{"formula": "ordered Ta0.2Nb0.8", "sg": "I4/m, no. 87", "xc": "DFT-HSE06", "electronic DOS in a window of about ±0.4 eV centered on the Fermi energy [states/eV per atom]": 1.161}
{"formula": "ReNi2", "sg": "Cmcm", "xc": "DFT-PBEsol", "formation enthalpy [eV/atom]": -0.06}
{"formula": "ordered Sc0.25Ga0.25Al0.5N", "sg": "Cmmm, no. 65", "case": "-0.75% uniaxial strain along [100]", "xc": "DFT-r2SCAN", "softest optical mode frequency at q = 0 (negative if unstable) [cm-1]": 190.6}
{"formula": "As1 Ga2 N1", "sg": "P3m1, no. 156", "case": "+1.5% biaxial strain in the (11-20) plane", "xc": "N12", "remark": "without LO-TO splitting", "ω_max(Γ) [cm-1]": 601}